Calculated properties

One CH4 molecule in Si₄₆N₃₂C₂₆H₂₈ model of a-SiCN:H at 21 at% H was studied in r²SCAN+rVV10 (remark: not checked against measurements; the glass is a bond-switching model; for the intact gas, which may also react with the glass), where its median activation energy of permeability for 5 model cells (peak of the lowest-barrier path across the glass, gas-phase reference) equals 2.90 eV and its median ZPE-corrected permeation barrier over 5 cells, from the free gas to the highest point of the easiest path through the amorphous network equals 3.07 eV.

Within PBE0-D3(BJ) on r²SCAN+rVV10 geometries, one Ar atom in SiBCN glass (H atomic fraction 8%, model stoichiometry Si₂₈B₂₄N₅₄C₈H₁₀) (at the bottleneck in one glass model, encircled by 4 Si, 4 B, 2 C and 6 N atoms, centred 1.71 Å from the closest atom of the undistorted host, tightest contact 2.22 Å from guest Ar to host H) (remark: not checked against measurements; the glass is a bond-switching model) is found to have a percolation barrier for permeation through the glass, measured from the free gas of 1.35 eV and an activation energy for diffusion, from the most stable site to the top of the easiest path through the glass of 1.62 eV.

Within rev-vdW-DF2 on r²SCAN+rVV10 geometries, one Ar atom in amorphous Si₃₆O₇₅H₆ cell representing SiO₂ with one OH per six silicon atoms (in one cell's bottleneck window, ringed by 11 silicon and 11 oxygen atoms, centered 1.51 Å from the nearest atom of the unperturbed matrix, closest approach 2.49 Å between argon and hydrogen) (remark: not checked against measurements; the glass is a bond-switching model) is found to have a percolation barrier for permeation through the glass, measured from the free gas of 1.43 eV and an activation energy for diffusion, from the most stable site to the top of the easiest path through the glass of 1.62 eV.

One HF molecule in OSG (SiCOH) with one methyl group per three Si atoms (modeled as Si₃₀C₁₀O₅₅H₃₀) (in the limiting constriction of one cell, whose centre lies 1.54 Å from the nearest atom of the undistorted network, shortest contact 2.21 Å for H···O) was studied in rev-vdW-DF2 on r²SCAN+rVV10 geometries (remark: not checked against measurements; the glass is a bond-switching model), where its percolation barrier for permeation through the glass, measured from the free gas equals 0.02 eV and its activation energy for diffusion, from the most stable site to the top of the easiest path through the glass equals 0.45 eV.

Within PBE0-D3(BJ) on r²SCAN+rVV10 geometries, one H2 molecule in hydrogenated a-SiC containing 42 atom % H (Si₄₀C₄₄H₆₀ supercell) (bottleneck aperture in one simulation box, ringed by 9 Si and 9 C atoms, centered 1.65 Å from the closest atom of the empty glass, 1.85 Å H-to-H closest contact) (remark: not checked against measurements; the glass is a bond-switching model) is found to have a percolation barrier for permeation through the glass, measured from the free gas of 0.66 eV and an activation energy for diffusion, from the most stable site to the top of the easiest path through the glass of 0.82 eV.

Within PBE0-D3(BJ) on r²SCAN+rVV10 geometries, one Ar atom in sp²-bonded amorphous BN (in the limiting constriction of one cell, whose centre lies 2.09 Å from the nearest atom of the undistorted network, shortest contact 2.32 Å for Ar···B) (remark: not checked against measurements; the glass is a bond-switching model; bonds of the glass change; counted from a lower form of the glass; one of the path's saddles is unconfirmed, so the barrier may be too low) is found to have a percolation barrier for permeation through the glass, measured from the free gas of 4.21 eV and an activation energy for diffusion, from the most stable site to the top of the easiest path through the glass of 4.40 eV.

One Xe atom in organosilicate glass (SiCOH) with two methyl groups to three Si (modelled as Si27C18O45H54) (at one cell's bottleneck, centred 1.74 Å from the nearest atom of the undisturbed glass, closest contact Xe to H 2.88 Å) was studied in rev-vdW-DF2 on r²SCAN+rVV10 geometries (remark: not checked against measurements; the glass is a bond-switching model; the top is approximate, as no saddle converged), where its percolation barrier for permeation through the glass, measured from the free gas equals 0.24 eV and its activation energy for diffusion, from the most stable site to the top of the easiest path through the glass equals 0.52 eV.

Within r²SCAN+rVV10, one Ar atom in amorphous HfO2 (remark: not checked against measurements; a learned potential made the glass; in some cells a lower path may be missing) is found to have a median activation energy of permeability for 5 model cells (peak of the lowest-barrier path across the glass, gas-phase reference) of 5.18 eV, a median ZPE-corrected permeation barrier over 5 cells, from the free gas to the highest point of the easiest path through the amorphous network of 5.22 eV, an activation energy for diffusion, from the most stable site to the top of the easiest path through the glass (median of 5 cells) of 3.60 eV and a median ZPE-corrected diffusion barrier over 5 cells, from the most stable site to the highest point of the easiest path through the amorphous network of 3.60 eV.

One HF molecule in organosilicate glass (SiCOH) with 25% of the bridging O atoms replaced by CH₂ (Si₃₂C₁₆O₄₈H₃₂ supercell) was studied in rev-vdW-DF2 on r²SCAN+rVV10 geometries (remark: not checked against measurements; the glass is a bond-switching model), where its median activation energy of permeability for 5 model cells (peak of the lowest-barrier path across the glass, gas-phase reference) equals -0.04 eV and its activation energy for diffusion, from the most stable site to the top of the easiest path through the glass (median of 5 cells) equals 0.50 eV.

Within PBE0-D3(BJ) on r²SCAN+rVV10 geometries, one Kr atom in borophosphosilicate glass with a 3:2:14 molar ratio of boron to phosphorus to silicon (model composition Si₂₈B₆P₄O₇₅) (at one supercell's bottleneck, ringed by 5 Si, 2 P and 7 O atoms and centred 0.89 Å from the nearest atom of the empty host, with a closest Kr–O contact of 2.79 Å) (remark: not checked against measurements; the glass is a bond-switching model; bonds of the glass change; counted from a lower form of the glass) is found to have a percolation barrier for permeation through the glass, measured from the free gas of 1.19 eV and an activation energy for diffusion, from the most stable site to the top of the easiest path through the glass of 1.38 eV.

One He atom in amorphous Si3N4 (at one cell's bottleneck, in a ring of 4 Si and 4 N atoms, centred 1.75 Å from the nearest atom of the undisturbed glass, closest contact He to N 1.98 Å) was studied in rev-vdW-DF2 on r²SCAN+rVV10 geometries (remark: not checked against measurements; a learned potential made the glass), where its percolation barrier for permeation through the glass, measured from the free gas equals 2.22 eV and its activation energy for diffusion, from the most stable site to the top of the easiest path through the glass equals 2.12 eV.

One H2 molecule in vitreous AlN (bottleneck of one cell, ring = 3 Al + 3 N, d(bottleneck center–nearest atom) = 1.63 Å in the unperturbed host, guest–host d_min = 1.67 Å for H···N) was studied in r²SCAN on r²SCAN+rVV10 geometries (remark: not checked against measurements; a learned potential made the glass; for the intact gas, which may also react with the glass), where its percolation barrier for permeation through the glass, measured from the free gas equals 5.00 eV and its activation energy for diffusion, from the most stable site to the top of the easiest path through the glass equals 4.30 eV.

Within r²SCAN+rVV10, one Ne atom in vitreous Si₂N₂O (at one supercell's bottleneck, ringed by 6 Si, 5 N and 1 O atoms and centred 1.92 Å from the nearest atom of the empty host, with a closest Ne–O contact of 2.19 Å) (remark: not checked against measurements; a learned potential made the glass) is found to have a percolation barrier for permeation through the glass, measured from the free gas of 1.36 eV, an activation energy for diffusion, from the most stable site to the top of the easiest path through the glass of 1.56 eV and a ZPE correction to the activation energy of permeation of 0.04 eV.

One He atom in organosilicate glass (SiCOH) with one methyl group to each Si (modelled as Si22C22O33H66) (at one cell's bottleneck, centred 1.73 Å from the nearest atom of the undisturbed glass, closest contact He to H 2.23 Å) was studied in r²SCAN on r²SCAN+rVV10 geometries (remark: not checked against measurements; the glass is a bond-switching model), where its percolation barrier for permeation through the glass, measured from the free gas equals 0.11 eV and its activation energy for diffusion, from the most stable site to the top of the easiest path through the glass equals 0.10 eV.

One N2 molecule in amorphous HfSiO4 (at one cell's bottleneck, in a ring of 2 Hf, 6 Si and 8 O atoms, centred 1.5 Å from the nearest atom of the undisturbed glass, closest contact N to O 2.46 Å) was studied in r²SCAN on r²SCAN+rVV10 geometries (remark: not checked against measurements; a learned potential made the glass; bonds of the glass change), where its percolation barrier for permeation through the glass, measured from the free gas equals 1.42 eV and its activation energy for diffusion, from the most stable site to the top of the easiest path through the glass equals 1.54 eV.

Within r²SCAN+rVV10, one H2O molecule in vitreous InGaZnO₄ (remark: not checked against measurements; a learned potential made the glass; for the intact gas, which may also react with the glass; may be too low, as a cell with no path isn't counted; in some cells the gas reacts beyond the saddle) is found to have a barrier to permeation (highest point of the easiest path through the glass, relative to the free gas, median from one cell) of 2.53 eV, a barrier to permeation with zero-point energy (highest point of the easiest path through the glass, relative to the free gas, median from one cell) of 2.62 eV, a barrier to diffusion (highest point of the easiest path through the glass, relative to the lowest site, median from one cell) of 2.99 eV and a barrier to diffusion with zero-point energy (highest point of the easiest path through the glass, relative to the lowest site, median from one cell) of 2.99 eV.

One Ar atom in a-SiO₂ with a low mass density (bottleneck of one cell, ring = 9 Si + 9 O, d(bottleneck center–nearest atom) = 2.61 Å in the unperturbed host, guest–host d_min = 2.83 Å for Ar···O) was studied in r²SCAN on r²SCAN+rVV10 geometries (remark: not checked against measurements; the glass is a bond-switching model), where its percolation barrier for permeation through the glass, measured from the free gas equals 0.25 eV and its activation energy for diffusion, from the most stable site to the top of the easiest path through the glass equals 0.33 eV.

One H2O molecule in amorphous SiOₓ with x = 1.5 (modelled as Si44O66) (at one cell's bottleneck, in a ring of 10 Si and 9 O atoms, centred 2.52 Å from the nearest atom of the undisturbed glass, closest contact H to O 1.76 Å) was studied in rev-vdW-DF2 on r²SCAN+rVV10 geometries (remark: not checked against measurements; the glass is a bond-switching model), where its percolation barrier for permeation through the glass, measured from the free gas equals -0.10 eV and its activation energy for diffusion, from the most stable site to the top of the easiest path through the glass equals 0.43 eV.

Within r²SCAN+rVV10, one Ar atom in vitreous Al₂O₃ (in one cell's bottleneck window, ringed by 6 aluminum and 6 oxygen atoms, centered 1.42 Å from the nearest atom of the unperturbed matrix, closest approach 2.45 Å between argon and aluminum) (remark: not checked against measurements; a learned potential made the glass; bonds of the glass change) is found to have a percolation barrier for permeation through the glass, measured from the free gas of 4.54 eV and a ZPE correction to the activation energy of permeation of 0.03 eV.

Within rev-vdW-DF2 on r²SCAN+rVV10 geometries, one He atom in amorphous silicon oxycarbide with 9% C and no H (modelled as Si42C10O64) (at one cell's bottleneck, in a ring of 7 Si and 7 O atoms, centred 2.3 Å from the nearest atom of the undisturbed glass, closest contact He to O 2.38 Å) (remark: not checked against measurements; the glass is a bond-switching model) is found to have a percolation barrier for permeation through the glass, measured from the free gas of 0.16 eV and an activation energy for diffusion, from the most stable site to the top of the easiest path through the glass of 0.21 eV.

One NO molecule in hydrogenated amorphous silicon nitride (SiN:H) with 20% H (modelled as Si44N62H26) (at one cell's bottleneck, in a ring of 8 Si and 8 N atoms, centred 1.18 Å from the nearest atom of the undisturbed glass, closest contact N to N 1.94 Å) was studied in r²SCAN on r²SCAN+rVV10 geometries (remark: not checked against measurements; the glass is a bond-switching model; the search can miss sites where the gas takes an electron or reacts; for the intact gas, which may also react with the glass; the gas is partly an ion, which semilocal DFT favours), where its percolation barrier for permeation through the glass, measured from the free gas equals 1.59 eV and its activation energy for diffusion, from the most stable site to the top of the easiest path through the glass equals 1.46 eV.

Within r²SCAN on r²SCAN+rVV10 geometries, one triplet O2 molecule in amorphous Si4O5N2 (at one cell's bottleneck, in a ring of 7 Si, 2 N and 5 O atoms, centred 2.02 Å from the nearest atom of the undisturbed glass, closest contact O to N 2.32 Å) (remark: not checked against measurements; a learned potential made the glass; the search can miss sites where the gas takes an electron or reacts) is found to have a percolation barrier for permeation through the glass, measured from the free gas of 2.32 eV and an activation energy for diffusion, from the most stable site to the top of the easiest path through the glass of 2.30 eV.

Within r²SCAN+rVV10, one HCl molecule in amorphous SiOCN with 11% H (modelled as Si40O40N18C10H14) (at one cell's bottleneck, in a ring of 7 Si, 2 N and 5 O atoms, centred 1.75 Å from the nearest atom of the undisturbed glass, closest contact H to O 1.84 Å) (remark: not checked against measurements; the glass is a bond-switching model; for the intact gas, which may also react with the glass) is found to have a percolation barrier for permeation through the glass, measured from the free gas of 2.63 eV, an activation energy for diffusion, from the most stable site to the top of the easiest path through the glass of 3.21 eV and a ZPE correction to the activation energy of permeation of 0.08 eV.

One NH3 molecule in a-C:H with a hydrogen content of 36 at.% (simulation cell C₉₆H₅₄) was studied in r²SCAN+rVV10 (remark: not checked against measurements; the glass is a bond-switching model; for the intact gas, which may also react with the glass), where its median activation energy of permeability for 5 model cells (peak of the lowest-barrier path across the glass, gas-phase reference) equals 1.53 eV, its median ZPE-corrected permeation barrier over 5 cells, from the free gas to the highest point of the easiest path through the amorphous network equals 1.65 eV, its activation energy for diffusion, from the most stable site to the top of the easiest path through the glass (median of 5 cells) equals 1.88 eV and its median ZPE-corrected diffusion barrier over 5 cells, from the most stable site to the highest point of the easiest path through the amorphous network equals 1.93 eV.